{"compound": "In8P3Sb5", "space_group": "P3m1", "method": "PET-OMAD-S (machine-learned potential)", "lowest ω_opt(Γ) (< 0 if imaginary) [cm^-1]": 18.96}
{"compound": "RhPtNiGa", "space_group": "F-43m", "method": "PET-OMat-S (machine-learned potential)", "lowest ω_opt(Γ) (< 0 if imaginary) [cm^-1]": 123.8}
{"compound": "Ni3AuO", "space_group": "Pm-3m", "method": "PET-MAD-S 1.6 (machine-learned potential)", "lowest ω_opt(Γ) (< 0 if imaginary) [cm^-1]": 132.6}
{"compound": "LiCa5Ag5Sn", "space_group": "Imm2", "method": "MACE-MPA-0 (machine-learned potential)", "lowest ω_opt(Γ) (< 0 if imaginary) [cm^-1]": 17.13}
{"compound": "alpha-UCdO4", "system": "ε_biax = +4.5% in the (0001) plane", "method": "PBEsol+D3(BJ)", "lowest ω_opt(Γ) (< 0 if imaginary) [cm^-1]": 87.66, "average electronic part of the relative permittivity": 7.062, "long-wavelength index of refraction (isotropic average)": 2.657, "optical birefringence (extraordinary minus ordinary)": -0.292}
{"compound": "KIrO2", "space_group": "P-3m1", "method": "SevenNet-0 (machine-learned potential)", "lowest ω_opt(Γ) (< 0 if imaginary) [cm^-1]": 52.48}
{"compound": "La4AsS7", "space_group": "P-4m2", "method": "GGA-PBEsol", "lowest ω_opt(Γ) (< 0 if imaginary) [cm^-1]": 50.24}
{"compound": "V2GaSi", "space_group": "P63/mmc", "method": "GGA-PBEsol", "lowest ω_opt(Γ) (< 0 if imaginary) [cm^-1]": 110.8}